Calculated properties

Within r2SCAN+rVV10//rev-vdW-DF2, the elementary step HCOOH* ⟶ COOH* + H* on a Ru(10-15) surface precovered with 4-isopropyltoluene at 0.6 nm⁻² (1.69 nm² cell, cymene: p-cymene) (remark: not checked against measurements; an adsorbed state may be short-lived; the search may have missed a lower arrangement of the layer) is found to have a reaction energy relative to isolated adsorbed species, without coadsorbate interactions of -0.63 eV.
A Si atom (in SiH3; bonded to 3 H, and to 3 O of the surface) of the adsorbed product of the step O-H* + SiH3(NiPr2) → O-SiH3* + HNiPr2 on chlorinated α-Al2O3(0001), with 5.1 terminal Cl and 5.1 bridging OH per nm² (coverage 0.73 per nm²) was studied in PBEsol ΔSCF on r2SCAN+rVV10 geometries (remark: its lab check passed, but had no case like this; the product may have lower forms), where its Si 2p3/2 binding energy (referenced to the vacuum level of the adsorbate-free surface, calibrated to one measured line) equals 108.10 eV.
The F_O-Mg_Al complex in rhombohedral lanthanum aluminate (in its lowest form at each charge) was studied in HSE06 (remark: rough, as the host's stress is far from linear; the supercell may bias an open shell's anisotropy; it may have changed its form; a charge isn't stable at this strain; not checked against measurements), where its formation enthalpy change of the defect in charge state +2 with -2% equibiaxial strain in the (001) plane, Fermi energy at the valence-band edge equals 602 meV.
Within harmonic transition-state theory on RPBE//rev-vdW-DF2, Si2H6* scission to SiH3SiH2* + H* on Si-terminated IrSi (011) (axis convention b < a < c) precovered by 5.1 F nm⁻² (1.57 nm² cell) (remark: a bond is so stretched that an adsorbate may be little more than its pieces) is found to have a 300 °C reverse rate constant per site at unit coverages, log10(k/s⁻¹) of -1.6.
Within RPBE//rev-vdW-DF2, H2O(ads) → OH(ads) + H(ads) on acetylacetonate-covered Mo(110) (2.3 ligands/nm²) (1.75 nm² cell, acac: acetylacetonate) (remark: the layer rearranges into a lower form than its reference; the layer has a lower arrangement that the search missed; the barrier may be too high, as the path starts above the reactants' lowest state) is found to have an activation energy of the reverse reaction from the separately adsorbed products of 1.67 eV.
The As_Si-S_O complex in quartz (silica) (space group P3221) (charge 0, spin 1/2, about C1 symmetry, nucleus: O with 1 Si at 1.62 Å and 1 As at 1.75 Å, 3.03 Å from the atom with the most spin) was studied in r2SCAN on HSE06 geometries, where its ¹⁷O quadrupolar coupling constant CQ equals -7.59 MHz and its spin density integrated over the atom's Voronoi cell equals 0.010 electrons.
A surface Hf atom (bonded to 4 F and 4 O; 2.2 Å below the adsorbate-free surface's top heavy atom) beside intact adsorbed ZnEt2 on monoclinic HfO2(-111) fluorinated to 18.3 F atoms/nm² (coverage 0.76 per nm²) was studied in HSE06 ΔSCF on r2SCAN+rVV10 geometries (remark: its lab check passed, but had no case like this; the surface is metastable, as it has a lower form; a bond of the surface opens; less sure, as electrons probably drifted into a level that the hole pulls down; less sure for a transition metal in a compound), where its ΔBE(Hf 4f7/2) vs. the substrate peak equals 1.00 eV.
Within LDA, layered hexagonal AlN alloyed with Be and Sn (16.7% and 16.7% of the cation sublattice, respectively), flat layers imposed (stress-free, one quasi-random Al32Be8Sn8N48 cell) (remark: not checked against measurements) is found to have an energy referenced to the wurtzite polymorph of 270.4 meV per formula unit.